[DFT (LDA)] Ga3Al2P4Sb (Cm): m_e* = 0.36 m_0
[DFT-PBEsol] ZnCa2O3 (#36): m_e* = 0.41 m_0
[SCAN+rVV10] Pt3PdK4Rb2Cs2Te8 (#1) (remark: doubtful): m_e* = 0.51 m_0
[rVV10] SbBO3 (#2), freestanding sheet, number of layers: 1: m_e* = 1.16 m_0